First-principles data

crystal; space group; functional; calculated band gap [eV]
monoclinic SrGa₂GeSiO₈; C2/c, no. 15; DFT (r2SCAN); 4.09